First-principles data

At the DFT-r2SCAN level, a V$_{Cu}^{0}$ center (10-fold site) in MgCuAs in P3m1, No. 156 (54 atoms per supercell) (remark: doubtful: the average over energy may be far from the value at the Fermi level itself, and can even change the other way) shows a density of states within about 0.4 eV of the Fermi level of 0.068 states/eV per atom.

According to r2SCAN+rVV10, a F$_{O}$ center (site 3 of 3) in Sc$_{3}$NO$_{3}$ in P2$_{1}$/m, No. 11 (1/12 substitution) has a calculated widest gap near the Fermi level of 1.730 eV and a calculated gap between filled and empty levels of 0.000 eV.

At the DFT-PBEsol level, a V$_{Yb}^{0}$ center in C15 YbNi$_{2}$ (24 atoms per supercell) shows a largest spin moment on one atom of 0.171 μB.

At the DFT-r2SCAN level, a N$_{O}$ center in a sheet of tellurium(VI) oxide (1/24 substitution) shows a lattice constant a of 5.186 Å, a height between the outermost atoms of 2.355 Å, a mean distance from the doped site to its 2 nearest neighbours of 2.071 Å and a change in area per atom of 0.394 %.